DFT results

PBEsol predicts that MnRhAsO (space group #59) (up-down-up-down spin configuration) has a mean distance to the nearest neighbour of 2.205 Å.

PBEsol gives ZrRuMnAl (space group F-43m) (+1.6% uniaxial strain along [001], other dimensions held) a mean distance to the nearest neighbour of 2.691 Å, a shortest distance from Al to its first shell of neighbours of 2.691 Å and a longest distance from Al to its first shell of neighbours of 2.691 Å.

r2SCAN gives WTa2Al8 (space group C2/m) (-3% uniaxial strain along [001], other dimensions held) a mean distance to the nearest neighbour of 2.647 Å, a shortest distance from Al to its first shell of neighbours of 2.632 Å and a longest distance from Al to its first shell of neighbours of 2.909 Å.

r2SCAN gives Sr2NiO3Br (space group P4/nmm) (on the lattice of Sr2NiO3Cl) a mean distance to the nearest neighbour of 2.222 Å and a mean distance from the Br site to its 18 nearest neighbours of 3.477 Å.

r2SCAN gives CaLaAlSn (space group #38) (at the lattice parameters of CaLaGaSn) a mean distance to the nearest neighbour of 3.022 Å and a mean distance from the Al site to its 2 nearest neighbours of 2.777 Å.

r2SCAN gives face-centered cubic Au (+2.4% [110] uniaxial strain) (remark: doubtful: the k-mesh, or the interpolation on it, may be too coarse) a mean distance to the nearest neighbour of 2.902 Å, a shortest distance from Au to its first shell of neighbours of 2.902 Å and a mean transverse strain of -1.208 %.

r2SCAN predicts that AlAsO4 (space group #20) (at the lattice parameters of GaAsO4) has a mean distance to the nearest neighbour of 1.693 Å and a mean distance from the Al site to its 4 nearest neighbours of 1.749 Å.

r2SCAN gives LaMnP2 (space group R-3m) (on the lattice of LaTiP2) a mean distance to the nearest neighbour of 2.660 Å and a mean distance from the Mn site to its 6 nearest neighbours of 2.562 Å.

r2SCAN predicts that SiAs2O7 (space group P63/m) (on the lattice of SiP2O7) has a mean distance to the nearest neighbour of 1.678 Å and a mean distance from the As site to its 4 nearest neighbours of 1.670 Å.

HSE06 gives Cs2Na2HfSe4 (space group #21) (at the lattice parameters of Cs2Na2HfTe4) a mean distance to the nearest neighbour of 2.907 Å and a mean distance from the Se site to its 3 nearest neighbours of 2.843 Å.

PBEsol predicts that WCrSi4C6 (space group #156) ((0001)-plane biaxial strain: +2.4%, cell clamped out of plane) has a mean distance to the nearest neighbour of 1.934 Å, a shortest distance from Si to its first shell of neighbours of 1.910 Å and a longest distance from Si to its first shell of neighbours of 1.956 Å.

r2SCAN gives ordered Sc2P0.5As0.5Bi (space group #10) ((010)-plane biaxial strain: -3%, cell clamped out of plane) a mean distance to the nearest neighbour of 2.709 Å, a shortest distance from P to its first shell of neighbours of 2.626 Å and a longest distance from P to its first shell of neighbours of 2.678 Å.

r2SCAN gives TaV7 (space group #139) (+4.5% shear deformation between [001] and [100]) a mean distance to the nearest neighbour of 2.545 Å, a shortest distance from V to its first shell of neighbours of 2.519 Å and a longest distance from V to its first shell of neighbours of 3.165 Å.

PBEsol predicts that Ni2Co2PtAl5 (space group #12) (at the lattice parameters of Ir2Co2PtAl5) has a mean distance to the nearest neighbour of 2.505 Å and a mean distance from the Ni site to its 14 nearest neighbours of 2.724 Å.

r2SCAN predicts that Fe3Co3Cu4 (space group P3m1) (on the lattice of Fe3Co3Pd4) has a mean distance to the nearest neighbour of 2.588 Å and a mean distance from the Cu site to its 12 nearest neighbours of 2.655 Å.

r2SCAN gives GeSiC (space group I-4m2) (+3% biaxial strain in the (001) plane, other dimensions held) a mean distance to the nearest neighbour of 2.078 Å, a shortest distance from C to its first shell of neighbours of 2.021 Å and a longest distance from C to its first shell of neighbours of 2.072 Å.

PBEsol predicts that CrAg3Te4 (space group #215) (at the lattice parameters of CrAg3Se4) has a mean distance to the nearest neighbour of 2.631 Å and a mean distance from the Te site to its 4 nearest neighbours of 2.631 Å.

PBEsol gives YbMnSb2 (space group #129) (90° spin spiral) a mean distance to the nearest neighbour of 2.859 Å.

r2SCAN predicts that Sn4Cd2S3Te3 (space group P3m1) (on the lattice of Sn4Ge2S3Te3) has a mean distance to the nearest neighbour of 2.972 Å and a mean distance from the Cd site to its 6 nearest neighbours of 2.936 Å.

r2SCAN+rVV10 predicts that Ge3S5Te (space group P3m1) (on the lattice of Hf3S5Te) has a mean distance to the nearest neighbour of 2.530 Å and a mean distance from the Ge site to its first shell of neighbours of 2.495 Å.

r2SCAN+rVV10 gives PdSBr (space group #12) ((001)-plane biaxial strain: +3%, cell clamped out of plane) a mean distance to the nearest neighbour of 2.304 Å, a shortest distance from Br to its first shell of neighbours of 2.512 Å and a longest distance from Br to its first shell of neighbours of 2.512 Å.

HSE06+D3 gives ZnAl2Se4 (space group #166) ((0001)-plane biaxial strain: +3%, cell clamped out of plane) a mean distance to the nearest neighbour of 2.405 Å, a shortest distance from Al to its first shell of neighbours of 2.300 Å and a longest distance from Al to its first shell of neighbours of 2.499 Å.

r2SCAN gives Ni8CuRhAl10 (space group #139) ((001)-plane biaxial strain: +4.5%, cell clamped out of plane) a mean distance to the nearest neighbour of 2.558 Å, a shortest distance from Ni to its first shell of neighbours of 2.547 Å and a longest distance from Ni to its first shell of neighbours of 2.569 Å.

HSE06 gives ordered Al0.625Ga0.375N (space group #21) (uniaxial [100] strain of +1.5%, laterally clamped) a mean distance to the nearest neighbour of 2.029 Å, a shortest distance from Ga to its first shell of neighbours of 2.062 Å and a longest distance from Ga to its first shell of neighbours of 2.103 Å.